Calculated properties

r2SCAN gives the (116) facet of tetragonal Cu2AcSi2 (I4/mmm) a surface energy of 1.25 J/m2.

r2SCAN gives triclinic Al4Zn7Cu6Se16 (P1) a density of 5.13 g/cm³, an energy above competing phases of 26 meV/atom and a cohesive energy of 3.40 eV/atom.

r²SCAN+rVV10 predicts that monoclinic SnHgCu2Se2S2 (C2) has an energy of formation of -0.35 eV/atom.

r2SCAN gives orthorhombic HgSrS2 (Pnnm) a shear modulus of 15 GPa and a Young's modulus of 39 GPa.

r2SCAN gives monoclinic Pd3Ni7 (C2/m) a density of 10.11 g/cm³, an energy above competing phases of 47 meV/atom, a cohesive energy of 4.45 eV/atom and a states at Fermi level of 1.15 per eV per atom.

r2SCAN predicts that monoclinic Zn2As2O7 (C2/c) has a density of 4.79 g/cm³, an energy above competing phases of 1 meV/atom and a cohesive energy of 4.08 eV/atom.

r2SCAN predicts that the (001) facet of orthorhombic NiBa4O5 (Immm) has an adsorption energy of whole H2 in r2SCAN of -0.09 eV.

r2SCAN predicts that orthorhombic HfGd2SrO6 (Cmc2_1) has an energy of formation of -3.53 eV/atom.

r2SCAN predicts that 3R-AlAgO2 has a shear modulus of 63 GPa and a Young's modulus of 169 GPa.

r2SCAN predicts that tetragonal W3Na9SbS16 (P-4) has a volume of 25.9 Å³/atom.

r2SCAN predicts that tetragonal NaBrF4 (I-4) has a density of 2.74 g/cm³, an energy above competing phases of 62 meV/atom and a cohesive energy of 2.59 eV/atom.

r2SCAN predicts that Ni2Ge (P-62m) has a bulk modulus of 184 GPa.

r²SCAN+rVV10 gives rhombohedral Ga2MoTa3C3 (R3m) a volume of 13.3 Å³/atom.

r2SCAN predicts that hexagonal Al3Nb2Ti13Sb9 (P6_3/mcm) has an energy of formation of -0.52 eV/atom.

r2SCAN predicts that trigonal Ti3B4F2 (P-3m1) has a volume of 9.8 Å³/atom.

r2SCAN gives the (011) facet of orthorhombic TaY3O7 (Cmcm) an ionization energy of 6.08 eV.

r2SCAN predicts that the (100) facet of cubic TcAcGe3 (Pm-3n) has a surface energy of 1.00 J/m2.

the study of a defect (r²SCAN, against HSE06's band edges) gives sodium at the calcium position (Na_{Ca}) in monoclinic CdCa3O4 (P2/c) a defect's formation energy in mid-gap, under the growth that favours it of -0.52 eV.

r2SCAN gives monoclinic Mo2TbSbO9 (C2/c) an energy of formation of -2.40 eV/atom.

r2SCAN gives cubic Zr3MgN4 (Pm-3m) a computed band gap of 0.00 eV.

r²SCAN+U gives a neutral oxygen vacancy (V_{O}) in cubic Sc2Ni2O7 (Fd-3m) an energy of a vacancy of the most electronegative element of 1.01 eV and a change of the net moment by a vacancy of 0.00 μB.

r²SCAN+rVV10 gives OsSbP (P21/c) a volume of 17.9 Å³/atom.

r2SCAN predicts that Ba4Mg2Cd2SbAs3F4 (Cmm2) has a net moment of 0.00 μB/atom.

r2SCAN gives W2AlB2 (Pmmn) an energy of formation of -0.34 eV/atom.

the study of adsorption in HSE06+D4 (starting from r²SCAN+rVV10's structures) predicts that the (110) facet of tetragonal rutile SnO2 has an adsorption energy of CO by HSE06+D4 of -0.64 eV.

r2SCAN predicts that stillwellite-type BaBPO5 has a bulk modulus of 89 GPa.

r2SCAN gives Hf4Ti2Os4Au3 (I4/mmm) a net moment of 0.00 μB/atom.

r²SCAN+rVV10 gives trigonal Ag13Te (P3) a net moment of 0.00 μB/atom.

r²SCAN+rVV10 gives the (1-100) facet of triclinic Cd2PmF7 (P-1) a surface energy of 0.89 J/m2.

HSE06 predicts that rhombohedral BaHfB2O6 (R-3) has a computed band gap of 6.59 eV.

PBEsol gives rhombohedral IrLaRb3O6 (R-3c) a largest atomic moment of 1.00 μB, a magnetisation of 0.00 T and a lead of parallel spins over the best other order of -37 meV per magnetic atom.

r2SCAN gives SrTaO3 (I4/mcm) a bulk modulus of 192 GPa.